Li₃Pd₂Be₁₃ (space group P-6m2) by PBEsol => formation energy -0.15 eV/atom
Y₂NiIr(211) slab (space group Fm-3m), nonmagnetic calculation by r²SCAN => surface energy 1.43 J/m2